DFT results

Crystal	Space group	System	Functional	Remark	Result
calcium aluminum telluride (Ca2Al2Te5)	P-3m1, trigonal	-	MN12-SX	-	computed minimum direct band gap 1.388 eV; hole eff. mass (directional harmonic avg.) 0.565 m₀
indium gallium arsenide (InGa6As7)	R3, rhombohedral	-	MACE-MPA-0+D3(BJ) (machine-learned potential)	-	V/N 24 Å³/atom
rubidium lithium nickel fluoride (Rb2LiNiF6)	Fm-3m, cubic	treated as non-magnetic	DFT-PBEsol	-	V/N 13 Å³/atom
Fe6Pd5Ni intermetallic	Immm, orthorhombic	-	DFT-PBEsol	without LO-TO splitting	ω_max(Γ) 259 cm-1